crystal	case	theory	remark	Bader charge of Br (ground state) [e]	Bader charge of Br (with the core hole, counting its charge) [e]	adsorbate's gain of Bader electrons with the core hole (which overstates the charge transfer)
hydroxylated m-HfO2(-111) with 2.3 terminal OH, 2.3 bridging OH and 2.3 H2O per nm²	Br atom (bonded to Hf of the surface; accepting 2 H bonds from O) of reacted HBr (split into Br (on Hf) and H (on O)), adsorbate coverage of 0.76 per nm²	r2SCAN on r2SCAN+rVV10 geometries	other products may be lower	-0.71	0.05	0.23